thallium thiocyanate (#57) / r2SCAN+SOC / valence-band spin splitting Δ_v 0.00 meV / k-linear spin-splitting coefficient of the valence band 0.00 eV Å / CB spin splitting 0.00 meV / CB spin-splitting coefficient α 0.00 eV Å
ZnAgBa2 (#123) / DFT (r2SCAN) / minimum barium–silver bond distance d_min 3.53 Å / minimum barium–zinc bond distance d_min 3.53 Å
Pd3ScLa2Ge4 (#115) / DFT (r2SCAN) / minimum palladium–germanium bond distance d_min 2.53 Å / minimum scandium–germanium bond distance d_min 2.72 Å / minimum lanthanum–germanium bond distance d_min 3.30 Å
AuPtLa2 (#11) / DFT (r2SCAN) / hyperbolic window width 0.00 eV / ⟨ε_2^inter⟩ (800–2500 nm) 24
Zn5CuPd4 (#123) / DFT (r2SCAN) / abs. cross section per particle volume (small sphere in water, 400–700 nm) 28 μm²/μm³ / abs. cross section per particle volume (small sphere in water, 700–1350 nm) 3.5 μm²/μm³
Ni2TlS2 (#139) / DFT (r2SCAN) / ρλ along the worst axis 91.0 ×10⁻¹⁶ Ω m²
InY6P2Se3 (#12) / DFT (r2SCAN) / mean Bader effective charge Q_B of Y 1.75 e / mean Bader effective charge Q_B of In -1.87 e / mean Bader effective charge Q_B of P -2.03 e / mean Bader effective charge Q_B of Se -1.52 e
GaZnIrSr (#160) / DFT (r2SCAN) / plasma energy ħω_p 4.83 eV / rms Fermi velocity ⟨v_F²⟩^(1/2) 6.80 ×10⁵ m/s / interconnect figure of merit ρλ 15.8 ×10⁻¹⁶ Ω m² / lowest plasma frequency ω_p 2.33 eV / maximum plasma frequency 5.69 eV / ρλ product along the best axis 12.1 ×10⁻¹⁶ Ω m²